## gaseous Ni(vtms)(CO)2, name: dicarbonyl(vinyltrimethylsilane)nickel
ωB97X-D3(BJ) results
q_Hirshfeld(Ni): 0.01 e
Hirshfeld charge on the vinyltrimethylsilane ligand: -0.04 e
q_Hirshfeld per CO ligand: 0.01 e

## gaseous Ni(CO), name: carbonylnickel
ωB97X-D3(BJ) results
q_Hirshfeld(Ni): 0.09 e
total Hirshfeld charge of the carbon monoxide ligand: -0.09 e

## gaseous NiCl2(C2H4), name: dichloro(ethylene)nickel
ωB97X-D3(BJ) results
q_Hirshfeld(Ni): 0.35 e
Hirshfeld partial charge on each chlorine atom: -0.28 e
total Hirshfeld charge of the C2H4 fragment: 0.20 e
Hirshfeld spin on Ni: 1.65
Hirshfeld atomic spin population of each Cl: 0.14
Hirshfeld spin population on the ethylene ligand: 0.08

## gaseous Ni(C2H4)(CO)3⁻, doublet, in loosely held pieces, anion of: tricarbonyl(ethylene)nickel
ωB97X-D3(BJ) results
q_Hirshfeld(Ni): -0.19 e
Hirshfeld spin on Ni: 0.09

## gaseous Ni(NH2)2, name: diamidonickel
ωB97X-D3(BJ) results
q_Hirshfeld(Ni): 0.41 e
partial charge carried by each NH₂ moiety in the Hirshfeld scheme: -0.20 e
Hirshfeld spin on Ni: 1.60
net Hirshfeld spin per NH2 fragment: 0.20

## gaseous Ni(NH2)2⁺, doublet, cation of: diamidonickel
ωB97X-D3(BJ) results
remark: a ground state's spin is unsure
q_Hirshfeld(Ni): 0.51 e
least positive Hirshfeld partial charge on an amido (NH2) ligand: 0.17 e
max q_Hirshfeld(NH2 ligand): 0.32 e
Hirshfeld spin on Ni: 1.20
lowest spin population (Hirshfeld) on an individual amido ligand: -0.81
maximum spin population on an individual amido ligand from Hirshfeld analysis: 0.61

## gaseous Ni(OH)(Me-amd)⁺, quartet, cation of: (N,N'-dimethylacetamidinato)(hydroxo)nickel
ωB97X-D3(BJ) results
remark: a ground state's spin is unsure
q_Hirshfeld(Ni): 0.47 e
Hirshfeld charge on the hydroxyl group: -0.14 e
Hirshfeld charge on the N,N'-dimethylacetamidinato ligand: 0.67 e
Hirshfeld spin on Ni: 1.61
Hirshfeld spin population on the hydroxo ligand: 0.31
Hirshfeld spin population on the N,N'-dimethylacetamidinato ligand: 1.07

## gaseous NiI⁺, triplet, cation of: nickel monoiodide
ωB97X-D3(BJ) results
remark: a ground state's spin is unsure
q_Hirshfeld(Ni): 0.65 e
q_Hirshfeld(I): 0.35 e
Hirshfeld spin on Ni: 1.28
Hirshfeld spin on I: 0.72

## gaseous Ni(dmamp), name: (1-dimethylamino-2-methyl-2-propoxo)nickel
ωB97X-D3(BJ) results
q_Hirshfeld(Ni): 0.16 e
Hirshfeld charge on the 1-dimethylamino-2-methyl-2-propoxo ligand: -0.16 e
Hirshfeld spin on Ni: 0.92
Hirshfeld spin population on the 1-dimethylamino-2-methyl-2-propoxo ligand: 0.08

## gaseous NiCp(allyl)⁻, doublet, anion of: (allyl)(cyclopentadienyl)nickel
ωB97X-D3(BJ) results
q_Hirshfeld(Ni): 0.08 e
Hirshfeld charge on the Cp ligand: -0.55 e
allyl Hirshfeld charge: -0.53 e
Hirshfeld spin on Ni: 0.81
Hirshfeld spin population ρ_s(Cp): 0.08
Hirshfeld spin population on the allyl ligand: 0.11

## gaseous NiCl2(AsH3), name: (arsine)dichloronickel
ωB97X-D3(BJ) results
q_Hirshfeld(Ni): 0.27 e
Hirshfeld partial charge on each chlorine atom: -0.29 e
Hirshfeld charge on the arsine ligand: 0.31 e
Hirshfeld spin on Ni: 1.61
Hirshfeld atomic spin population of each Cl: 0.14
Hirshfeld spin population on the arsine ligand: 0.12

## gaseous Ni(OAc)2, name: bis(acetato)nickel
ωB97X-D3(BJ) results
remark: a ground state's spin is unsure
q_Hirshfeld(Ni): 0.50 e
Hirshfeld charge on each acetato ligand: -0.25 e
Hirshfeld spin on Ni: 1.72
Hirshfeld spin population on each acetato ligand: 0.14

## gaseous Ni(CO)3(N2)⁺, doublet, cation of: tricarbonyl(dinitrogen)nickel
ωB97X-D3(BJ) results
q_Hirshfeld(Ni): 0.20 e
q_Hirshfeld per CO ligand: 0.20 e
Hirshfeld charge on the dinitrogen ligand: 0.19 e
Hirshfeld spin on Ni: 0.92
spin population of each coordinated CO from Hirshfeld analysis: 0.02
Hirshfeld spin population on the dinitrogen ligand: 0.02

## gaseous Ni(NMe2)2⁺, doublet, cation of: bis(dimethylamido)nickel
ωB97X-D3(BJ) results
remark: a ground state's spin is unsure
q_Hirshfeld(Ni): 0.36 e
least positive Hirshfeld partial charge on a dimethylamido (NMe2) ligand: 0.28 e
most positive Hirshfeld (stockholder) charge on a coordinated N(CH₃)₂ group: 0.36 e
Hirshfeld spin on Ni: 1.07
lowest spin population (Hirshfeld) on an individual dimethylamide ligand: -0.83
maximum spin population on an individual dimethylamide ligand from Hirshfeld analysis: 0.76

## gaseous NiHF⁻, doublet, anion of: fluorohydridonickel
ωB97X-D3(BJ) results
q_Hirshfeld(Ni): -0.28 e
q_Hirshfeld(H): -0.25 e
q_Hirshfeld(F): -0.47 e
Hirshfeld spin on Ni: 0.98
Hirshfeld spin on H: 0.00
Hirshfeld spin on F: 0.02

## gaseous NiF(dmamp)⁺, doublet, cation of: (1-dimethylamino-2-methyl-2-propoxo)fluoronickel
ωB97X-D3(BJ) results
q_Hirshfeld(Ni): 0.55 e
q_Hirshfeld(F): -0.25 e
Hirshfeld charge on the 1-dimethylamino-2-methyl-2-propoxo ligand: 0.70 e
Hirshfeld spin on Ni: 0.70
Hirshfeld spin on F: 0.06
Hirshfeld spin population on the 1-dimethylamino-2-methyl-2-propoxo ligand: 0.24

## gaseous Ni(MeCp)(OH)⁺, doublet, cation of: hydroxo(methylcyclopentadienyl)nickel
ωB97X-D3(BJ) results
q_Hirshfeld(Ni): 0.42 e
Hirshfeld charge of the methylcyclopentadienyl group: 0.68 e
Hirshfeld charge on the hydroxyl group: -0.10 e
Hirshfeld spin on Ni: 1.08
Hirshfeld spin population on the MeCp ligand: -0.34
Hirshfeld spin population on the hydroxo ligand: 0.26

## gaseous Ni(iPr-amd)⁺, triplet, cation of: (N,N'-diisopropylacetamidinato)nickel
ωB97X-D3(BJ) results
q_Hirshfeld(Ni): 0.49 e
Hirshfeld charge on the N,N'-diisopropylacetamidinato ligand: 0.51 e
Hirshfeld spin on Ni: 1.26
Hirshfeld spin population on the N,N'-diisopropylacetamidinato ligand: 0.74

## gaseous Ni(MeCp)F⁻, doublet, anion of: fluoro(methylcyclopentadienyl)nickel
ωB97X-D3(BJ) results
q_Hirshfeld(Ni): 0.05 e
Hirshfeld charge of the methylcyclopentadienyl group: -0.59 e
q_Hirshfeld(F): -0.46 e
Hirshfeld spin on Ni: 0.93
Hirshfeld spin population on the MeCp ligand: 0.04
Hirshfeld spin on F: 0.03

## gaseous Ni(C2Me2)(CO)2⁺, doublet, cation of: (2-butyne)dicarbonylnickel
ωB97X-D3(BJ) results
q_Hirshfeld(Ni): 0.20 e
Hirshfeld charge on the 2-butyne ligand: 0.38 e
q_Hirshfeld per CO ligand: 0.21 e
Hirshfeld spin on Ni: 0.90
Hirshfeld spin population on the 2-butyne ligand: 0.06
spin population of each coordinated CO from Hirshfeld analysis: 0.02

## gaseous NiCl2(NHMe2)⁺, quartet, in loosely held pieces, cation of: dichloro(dimethylamine)nickel
ωB97X-D3(BJ) results
remark: a ground state's spin is unsure
q_Hirshfeld(Ni): 0.49 e
Hirshfeld partial charge on each chlorine atom: -0.17 e
Hirshfeld spin on Ni: 1.67
lowest Hirshfeld spin population among the chlorine atoms: 0.14
highest chlorine atomic spin population (Hirshfeld): 0.19

## gaseous Ni(MeCp)⁻, triplet, anion of: (methylcyclopentadienyl)nickel
ωB97X-D3(BJ) results
remark: a ground state's spin is unsure
q_Hirshfeld(Ni): -0.38 e
Hirshfeld charge of the methylcyclopentadienyl group: -0.62 e
Hirshfeld spin on Ni: 1.81
Hirshfeld spin population on the MeCp ligand: 0.19

## gaseous NiCl2(thf), name: dichloro(tetrahydrofuran)nickel
ωB97X-D3(BJ) results
q_Hirshfeld(Ni): 0.36 e
Hirshfeld partial charge on each chlorine atom: -0.30 e
Hirshfeld charge on the tetrahydrofuran ligand: 0.24 e
Hirshfeld spin on Ni: 1.72
Hirshfeld atomic spin population of each Cl: 0.12
Hirshfeld spin population on the tetrahydrofuran ligand: 0.05

## gaseous Ni(C2H4)(CO)2, name: dicarbonyl(ethylene)nickel
ωB97X-D3(BJ) results
q_Hirshfeld(Ni): 0.03 e
total Hirshfeld charge of the C2H4 fragment: -0.03 e
q_Hirshfeld per CO ligand: 0.00 e

## gaseous Ni(CO)2, name: dicarbonylnickel
ωB97X-D3(BJ) results
q_Hirshfeld(Ni): 0.01 e
q_Hirshfeld per CO ligand: -0.01 e

## gaseous Ni(dmamp)2⁺, doublet, cation of: bis(1-dimethylamino-2-methyl-2-propoxo)nickel
ωB97X-D3(BJ) results
q_Hirshfeld(Ni): 0.36 e
Hirshfeld charge on each 1-dimethylamino-2-methyl-2-propoxo ligand: 0.32 e
Hirshfeld spin on Ni: 0.69
Hirshfeld spin population on each 1-dimethylamino-2-methyl-2-propoxo ligand: 0.16

## gaseous Ni(CO)2(PMe3), name: dicarbonyl(trimethylphosphine)nickel
ωB97X-D3(BJ) results
q_Hirshfeld(Ni): -0.12 e
q_Hirshfeld per CO ligand: -0.06 e
Hirshfeld charge on the trimethylphosphine ligand: 0.24 e

## gaseous NiCp, name: (cyclopentadienyl)nickel
ωB97X-D3(BJ) results
q_Hirshfeld(Ni): 0.27 e
Hirshfeld charge on the Cp ligand: -0.27 e
Hirshfeld spin on Ni: 0.91
Hirshfeld spin population ρ_s(Cp): 0.09

## gaseous NiCl2(PH3), name: dichloro(phosphine)nickel
ωB97X-D3(BJ) results
q_Hirshfeld(Ni): 0.27 e
Hirshfeld partial charge on each chlorine atom: -0.29 e
sum of Hirshfeld atomic charges over the phosphine ligand: 0.31 e
Hirshfeld spin on Ni: 1.61
Hirshfeld atomic spin population of each Cl: 0.14
Hirshfeld ρ_spin(PH₃): 0.12

## gaseous NiCl2(NMe3)⁺, quartet, in loosely held pieces, cation of: dichloro(trimethylamine)nickel
ωB97X-D3(BJ) results
q_Hirshfeld(Ni): 0.45 e
minimum Hirshfeld atomic charge q(Cl): -0.24 e
most positive Hirshfeld charge on a single Cl atom: -0.13 e
Hirshfeld spin on Ni: 1.65
lowest Hirshfeld spin population among the chlorine atoms: 0.11
highest chlorine atomic spin population (Hirshfeld): 0.24

## gaseous Ni(allyl)2⁻, doublet, anion of: bis(allyl)nickel
ωB97X-D3(BJ) results
q_Hirshfeld(Ni): 0.04 e
Hirshfeld charge on each allyl ligand: -0.52 e
Hirshfeld spin on Ni: 0.76
Hirshfeld spin population on each allyl ligand: 0.12

## gaseous NiI2⁻, doublet, anion of: nickel diiodide
ωB97X-D3(BJ) results
q_Hirshfeld(Ni): -0.08 e
Hirshfeld partial charge on each iodine atom: -0.46 e
Hirshfeld spin on Ni: 1.01
Hirshfeld atomic spin population of each I: -0.01